hexagonal TiZr2 [P6/mmm, #191]
functional: r²SCAN
formation energy: 0.05 eV atom⁻¹

tetragonal magnesium gallium selenide (MgGa2Se4) [P-42m, #111]
functional: GGA-PBEsol
formation energy: -0.74 eV atom⁻¹

tetragonal HfVTi2N4 [I4/mmm, #139]
functional: GGA-PBEsol
remark: not the ground state; doubtful
formation energy: -1.68 eV atom⁻¹

hexagonal CaAuAs [P-6m2, #187]
functional: r2SCAN+D3(BJ)-ATM+SOC
formation energy: -0.98 eV atom⁻¹

cubic CrFeCoSn [F-43m, #216]
functional: GGA-PBEsol
remark: doubtful
formation energy: 0.20 eV atom⁻¹

triclinic LiRuCl6 [P-1, #2]
functional: PET-OMat-S (machine-learned potential)
formation energy: -0.94 eV atom⁻¹

orthorhombic Al5As3Se3 [Pmm2, #25]
functional: GGA-PBEsol
formation energy: -0.60 eV atom⁻¹

tetragonal ZrNi6Al [P4/mmm, #123]
functional: vdW-DF-cx
remark: doubtful: it includes the strain energy of another functional's geometry
formation energy: -0.47 eV atom⁻¹

trigonal Ta2NbMoP4 [P3m1, #156]
functional: DFT-LDA
formation energy: -0.97 eV atom⁻¹

trigonal Mg2CdZn3Te6 [P3m1, #156]
functional: SCAN+rVV10
formation energy: -0.60 eV atom⁻¹

CuAlSiSe4 [I-4]
functional: GGA-PBEsol
formation energy: -0.52 eV atom⁻¹

rhombohedral BaPdBi2O6 [R3, #146]
functional: SevenNet-l3i5 (machine-learned potential)
formation energy: -1.24 eV atom⁻¹

monoclinic Hf2ZrTi3Al6 [C2/m, #12]
functional: HSE
formation energy: -0.43 eV atom⁻¹

monoclinic Ca2Cu2Ge2C [C2/m, #12]
functional: r²SCAN
formation energy: -0.17 eV atom⁻¹

monoclinic La3H3I2ClBr3 [Cm, #8]
functional: r2SCAN+D3(BJ)
formation energy: -1.92 eV atom⁻¹

trigonal GaAl2BP4 [P3m1, #156]
functional: r²SCAN
formation energy: -0.41 eV atom⁻¹

Mg2WPt3 [P4/mmm]
functional: GGA-PBEsol
formation energy: -0.60 eV atom⁻¹

orthorhombic Ta2TiMoSi4 [Pmm2, #25]
functional: r2SCAN+SOC
formation energy: -0.29 eV atom⁻¹

cubic CaZn2La [Fm-3m, #225]
functional: BLYP
formation energy: -0.41 eV atom⁻¹

orthorhombic MgHg4STe4 [Imm2, #44]
functional: HSE
formation energy: -0.46 eV atom⁻¹

monoclinic Sr5Se3STe [Cm, #8]
functional: GGA-PBEsol
formation energy: -2.01 eV atom⁻¹

Zn2GeO4 [Cmmm]
functional: GGA-PBEsol
formation energy: -1.53 eV atom⁻¹

monoclinic Cs4SiGeS6 [Cm, #8]
functional: optB88-vdW
formation energy: -1.27 eV atom⁻¹

tetragonal Sr2OTe [P4/nmm, #129]
functional: r²SCAN
formation energy: -2.51 eV atom⁻¹

Hf2W2N3 [Imm2]
functional: r2SCAN+SOC
formation energy: -0.86 eV atom⁻¹

rhombohedral LiCuHfBr6 [R3, #146]
functional: optB88-vdW
formation energy: -1.50 eV atom⁻¹

La2SSe2 [Immm]
functional: GGA-PBEsol
formation energy: -1.97 eV atom⁻¹

monoclinic TaVW2 [P2/m, #10]
functional: SevenNet-0 (machine-learned potential)
formation energy: -0.16 eV atom⁻¹

tetragonal Na2CdGeS4 [I-42m, #121]
functional: r²SCAN
formation energy: -0.94 eV atom⁻¹

Sc2NS [R-3m]
functional: HSE
remark: doubtful: it includes the strain energy of another functional's geometry
formation energy: -2.03 eV atom⁻¹

rhombohedral Pb2Hg2STe3 [R3m, #160]
functional: DFT-LDA
remark: doubtful: it includes the strain energy of another functional's geometry
formation energy: -0.08 eV atom⁻¹

orthorhombic AlInSbBi [Pmm2, #25]
functional: DFT-LDA
formation energy: 0.00 eV atom⁻¹